Calculated properties

PBE predicts that a neutral Co vacancy in Ta4Co2N (Fd-3m) (28-atom cell) has a density of states N(E) averaged over approximately E_F ± 0.4 eV of 0.925 states/eV per atom, a spin polarization around the Fermi energy of -1.04 %, a net spin magnetization integrated over the cell of 1.007 μB and a largest single-site spin moment (m_max) of 0.422 μB.